Computed values

Crystal & Symmetry & Theory & Remark & Result & measured \\
\hline
hexagonal Zr2InN(0001) contact on cubic CaF2(111) & - & r²SCAN+rVV10 with HSE06 band edges & this method failed a lab check: a barrier's change between two metals on one substrate & n-type SBH 3.28 eV; p-type SBH 6.21 eV & - \\
tetragonal Ba2ZrO4(001) deposited on tetragonal Ca4P2O(001) & - & r²SCAN+rVV10 & - & work of interfacial separation 0.763 J/m^2; shortest interfacial contact distance 2.36 angstrom; interface dipole potential -2.04 eV & - \\
cubic KF(100) deposited on orthorhombic AlGaN2(100) [wurtzite (11-20)] & - & r²SCAN+rVV10 & - & work of interfacial separation 1.18 J/m^2; shortest interfacial contact distance 1.99 angstrom; interface dipole potential -5.32 eV & - \\
orthorhombic BaZnOS(010) deposited on cubic KMgF3(100) & - & r²SCAN+rVV10 & - & work of interfacial separation 0.434 J/m^2; shortest interfacial contact distance 2.64 angstrom; interface dipole potential 0.473 eV & - \\
cubic YPt2(100) deposited on orthorhombic SiSe2(010) & - & r²SCAN+rVV10 & - & shortest interfacial contact distance 2.31 angstrom; interface dipole potential 0.0870 eV & - \\
Sb contact to Si(110) & - & r²SCAN with HSE06 band edges & - & n-type SBH 0.450 eV; p-type SBH 0.669 eV & Sb on Si: Schottky barrier for electrons = 0.3 eV (100 to 200 K, n-type, polycrystalline contact, (111) and (100) faces, C-V), Schottky barrier for holes = 0.19 eV ((100) face, p-type Si, core-level photoemission) \\
hexagonal Ti2AlN(0001) contact on 4H SiC(0001)B, coincidence cell 3 & - & r²SCAN+rVV10 with HSE06 band edges & this method failed a lab check: a barrier's change between two metals on one substrate & n-type SBH 0.638 eV; p-type SBH 2.50 eV & - \\
hexagonal Ti(0001) deposited on orthorhombic CsPbBr3(010) & - & r²SCAN+rVV10 & - & shortest interfacial contact distance 2.51 angstrom; interface dipole potential -0.353 eV & - \\
trigonal HfS2(0001) deposited on monoclinic AlNbO4(20-1), coincidence cell 3 & - & r²SCAN+rVV10 & - & work of interfacial separation 0.180 J/m^2; shortest interfacial contact distance 2.82 angstrom; interface dipole potential -0.227 eV & - \\
cubic GaAs(110) grown on orthorhombic MgGeN2(010) & - & r²SCAN+rVV10 with HSE06 band edges & - & hole barrier from GaAs into MgGeN2 1.94 eV; electron barrier from MgGeN2 into GaAs -0.919 eV & - \\
LiZnBe5BO8 & P-42m & r2SCAN & - & mean atomic volume 7 Å³ per atom & - \\
CaGe on Ge(111) & - & r²SCAN with HSE06 band edges & - & n-type SBH 0.621 eV; p-type SBH 0.0316 eV & - \\